Calculated properties

Compound	System	Theory	Remark	Bulk energy of the parent phase with respect to monoclinic P21/c bulk [meV per cation]
a free-standing (112) film of 8 cation layers cut from tetragonal (P42/nmc) Hf0.5Zr0.5O2	indexed on a 3.6 × 3.6 × 5.2 Å cell, Hf and Zr in alternate planes, with 1 H2O taken up on each face per 37 Å² cell	one-shot HSE06 on r²SCAN+rVV10 orbitals and geometries	not checked against measurements	125.9
unsupported r-HfO2(111) film (R3, 5 cation layers)	indexed on a 5.1 × 5.1 × 5.1 Å cell, with 1 × (OH⁻ added on the positive face and H⁺ added on the negative face) per 44 Å² cell, faces named by its polarization as cut	PBEsol on r²SCAN+rVV10 geometries	not checked against measurements	192.5
free-standing ZrO2 slab (parent phase: cubic Fm-3m, orientation: (111), cation layers: 4)	bare slab, symmetry preserved	r²SCAN on r²SCAN+rVV10 geometries	not checked against measurements	167.6